Calculated properties

[r2SCAN+rVV10] low-cristobalite SiO2(101) carrying 4.9 surface-bound NH2 species per nm², reaction N-H* + SiMe3(NMe2) → N-SiMe3* + HNMe2 (SiMe3(NMe2) = (dimethylamino)trimethylsilane), surface cell area 1.63 nm² (remark: not checked against measurements; the slab has a lower form; the surface is metastable, as it has a lower form): reaction energy from the separated reactants to the adsorbed products = -0.84 eV, reaction energy including product desorption, relative to the separated reactants = -0.42 eV, energy of desorption of the volatile product = 0.42 eV
[r2SCAN+rVV10] fluorinated alpha-Al2O3(0001), 15.3 F/nm², ligand transfer F* + SiCl4 → Cl* + SiFCl3, which hands Cl to a top Al atom (originally bonded to 3 O and 3 F; already with 1 Cl in place of as many F), 1.37 nm² supercell: Bader charge of the reacting Al atom in the activated complex = 2.57 e, Bader charge of the reacting F atom in the activated complex = -0.91 e, Bader charge of the reacting Si atom in the activated complex = 3.03 e, Bader charge of the reacting Cl atom in the activated complex = -0.75 e
[r²SCAN] a-In-Zn-O (cation ratio In:Zn = 2:1), O atom (bonded to 2 In and 1 Zn; 3.22 Å from the defect) at an O vacancy (charge +2; the missing O was bonded to 3 In and 1 Zn; nearest metals Zn at 1.9 Å, In at 2.1 Å, In at 2.4 Å, In at 2.9 Å and In at 3.3 Å) (remark: such values missed their lab check; a learned potential made the glass; includes a lasting rearrangement of the glass): ¹⁷O QCC (C_Q) = 1.79 MHz, η (EFG) = 0.75
[rev-vdW-DF2] decomposition of surface-bound COOH to surface-bound COH and oxygen adatom on Mo(110): TS O···C distance (bond cleavage) = 1.67 angstrom, magnitude of the imaginary vibrational wavenumber at the saddle point, slab kept rigid = 371 1/cm, q_ads(TS), net Bader charge = -1.27 e, zero-point vibrational energy correction to the forward reaction barrier = -0.07 eV
[optB88-vdW//r2SCAN+rVV10] hydroxylated monoclinic ZrO2(-111), with 4.5 bridging OH per nm², reaction [C4H8O]H* + HfCl4 → [C4H8O]HfCl3* + HCl at a full inhibitor layer of butanal (bound by butanal + H* → C4H9O*; 3.0 per nm²), less one molecule per cell,, 1.33 nm² cell (remark: not checked against measurements): reaction energy including product desorption, relative to the separated reactants = -0.59 eV
[rev-vdW-DF2 on r2SCAN+rVV10 geometries] organosilicate glass (SiCOH) with two methyl groups to three Si (modelled as Si27C18O45H54), one CH4 molecule, at one cell's bottleneck, centred 2.17 Å from the nearest atom of the undisturbed glass, closest contact H to H 2.23 Å (remark: not checked against measurements; the glass is a bond-switching model): permeation barrier (highest point on the lowest-barrier path through the glass, relative to the free gas) = 0.19 eV, diffusion energy barrier ΔE_diff (top of the easiest pathway through the glass, with the lowest-energy site as zero) = 0.44 eV
[transition-state theory on optB88-vdW//r2SCAN+rVV10] pristine Ru(0001), reaction Hf(OtBu)4 → C16H35HfO4* + H* (by C-H scission; Hf(OtBu)4 = tetrakis(tert-butoxo)hafnium) at a full inhibitor layer of butanal (bound by butanal → C4H7O* + ½ H2; 3.8 per nm²), less one molecule per cell,, 1.57 nm² slab cell, gas phase at 10 Pa (remark: not checked against measurements; with estimated vibrations): Arrhenius activation energy of the surface reaction starting from the adsorbed state at 250 °C = 1.02 eV, log10 of the surface reaction rate constant relative to the adsorbed state, k in s⁻¹, T = 250 °C = 1.5, log10 of the reverse rate constant in s⁻¹ at 250 °C = 7.2, log10 of the reactive uptake coefficient at 250 °C = -5.3
[HSE06 on r2SCAN+rVV10 geometries] wz-GaN with a cation-site Sc concentration of 25%, (0001) thin film, -2% epitaxial strain, one Ga36Sc12N48 SQS supercell, lowest unconstrained path found for ferroelectric switching of 48 f.u.: calculated band gap (at the transition state) = 3.52 eV